We ran r2SCAN+rVV10 with HSE06 band edges on Fm-3m Pt(111) on Ima2 Ca2Ga2O5(010) (remark: this method failed a lab check: a barrier's change between two metals on one substrate) and found that its n-type barrier height is 1.84 eV and its p-type barrier height is 2.17 eV.

When MgAu (110) [Pm-3m] deposited on InF3 (0001) [R-3c] is calculated with r2SCAN+rVV10 with HSE06 band edges (remark: this method failed a lab check: a barrier's change between two metals on one substrate), the n-type barrier height is 0.140 eV and the p-type barrier height is 6.30 eV.

We ran r2SCAN+rVV10 on ZnPtF6 (01-12) [R-3] covered by TiSb2 (112) [I4/mcm] and found that its shortest interatomic distance across the interface is 1.89 Å and its interface dipole is -2.23 eV.

We ran r2SCAN+rVV10 on TaAs2 (20-1) [C2/m] covered by Ti3InN (110) [Pm-3m] and found that its work of separation is 3.77 J m-2, its shortest interatomic distance across the interface is 2.41 Å and its contact potential V_c is -1.60 eV.

We ran r2SCAN+rVV10 on HfC (100) [Fm-3m] covered by HfIr3 (110) [Pm-3m] and found that its work of separation is 3.58 J m-2, its shortest interatomic distance across the interface is 2.07 Å and its contact potential V_c is 0.607 eV.

We ran r2SCAN+rVV10 on P4/mbm Nb3B2(100) on Fm-3m LaTe(100) and found that its work of separation is 2.32 J m-2, its shortest interatomic distance across the interface is 2.76 Å and its contact potential V_c is 0.730 eV.

When a PtSe2/MoTe2 van der Waals heterostructure is calculated with r2SCAN+rVV10 with HSE06 band edges, the conduction-band edge of PtSe2 above that of MoTe2 is -0.271 eV.

When W (110) [Im-3m] covered by NbIr3 (110) [Pm-3m] is calculated with r2SCAN+rVV10, the work of separation is 5.95 J m-2, the shortest interatomic distance across the interface is 2.51 Å and the contact potential V_c is -0.373 eV.

When AuSn (10-10) [P63/mmc] deposited on La2O2S (0001) [P-3m1] is calculated with r2SCAN+rVV10 with HSE06 band edges (remark: this method failed a lab check: a barrier's change between two metals on one substrate), the n-type barrier height is 1.77 eV and the p-type barrier height is 2.32 eV.

We ran r2SCAN+rVV10 with HSE06 band edges on Ta (110) [Im-3m] deposited on SnS2 (0001) [P-3m1] (remark: this method failed a lab check: a barrier's change between two metals on one substrate) and found that its n-type barrier height is 0.832 eV and its p-type barrier height is 1.45 eV.

We ran r2SCAN+rVV10 on CuScO2 (11-20) [P63/mmc] covered by BaSrTi2O6 (110) [I4mm] [perovskite (100)] and found that its work of separation is 1.68 J m-2, its shortest interatomic distance across the interface is 1.93 Å and its interface dipole is 1.04 eV.

We ran r2SCAN+rVV10 on NiMnSb (100) [F-43m] covered by MnGa (001) [P4/mmm] and found that its work of separation is 3.24 J m-2 and its shortest interatomic distance across the interface is 2.30 Å.

We ran r2SCAN+rVV10 with HSE06 band edges on F-43m CdTe(110) on Pnma Sr2Si(100) and found that its valence-band edge of CdTe above that of Sr2Si is -1.04 eV and its conduction-band edge of CdTe above that of Sr2Si is -0.538 eV.

We ran r2SCAN+rVV10 with HSE06 band edges on Fm-3m SrF2(111) on R-3m KErS2(0001) (remark: 4f levels left out) and found that its valence-band edge of SrF2 above that of KErS2 is -6.38 eV and its conduction-band edge of SrF2 above that of KErS2 is -0.511 eV.

We ran r2SCAN+rVV10 with HSE06 band edges on TiN (100) [Fm-3m] deposited on YF3 (010) [Pnma] (remark: this method failed a lab check: a barrier's change between two metals on one substrate) and found that its n-type barrier height is 2.31 eV and its p-type barrier height is 8.01 eV.

When an Ag (001) coating on Li2O (111) is calculated with r2SCAN+rVV10 (remark: this method failed a lab check: a work of adhesion's change between two substrates), the work of separation is 0.660 J m-2, the W_ad (capped at 2γ_metal) is 0.665 J m-2 and the angle of contact is 119 degrees.

When Ta2Ni (110) [I4/mcm] covered by Th (100) [Fm-3m] is calculated with r2SCAN+rVV10, the work of separation is 3.65 J m-2, the shortest interatomic distance across the interface is 2.83 Å and the contact potential V_c is -0.391 eV.

We ran r2SCAN+rVV10 with HSE06 band edges on Er (0001) [P63/mmc] deposited on SrCuAs (10-10) [P63/mmc] (remark: this method failed a lab check: a barrier's change between two metals on one substrate; 4f levels left out) and found that its n-type barrier height is 0.512 eV and its p-type barrier height is 0.0122 eV.

We ran r2SCAN+rVV10 on Sr2Ta2O7 (010) [Cmcm] covered by Pd (110) [Fm-3m] (remark: this method failed a lab check: work of separation) and found that its work of separation is 1.35 J m-2.

When Ba3As14 (001) [P21/c] covered by HfC (100) [Fm-3m] is calculated with r2SCAN+rVV10, the shortest interatomic distance across the interface is 1.94 Å and the interface dipole is -0.390 eV.

We ran r2SCAN+rVV10 on Au (111) [Fm-3m] covered by FeNi (101) [P4/mmm] and found that its work of separation is 3.21 J m-2, its shortest interatomic distance across the interface is 2.50 Å and its contact potential V_c is -0.297 eV.

When Nb2O5 (001) [C2/c] covered by PtSe2 (0001) [P-3m1] is calculated with r2SCAN+rVV10, the shortest interatomic distance across the interface is 2.87 Å and the interface dipole is -0.276 eV.

When Ru2Si/BeTe (110) is calculated with r2SCAN, the γ_int is 0.881 J m-2.

When Pmmn Ag3Sn(100) on P6/mmm LaCu2(10-11) is calculated with r2SCAN+rVV10, the work of separation is 1.93 J m-2, the shortest interatomic distance across the interface is 2.56 Å and the contact potential V_c is 1.39 eV.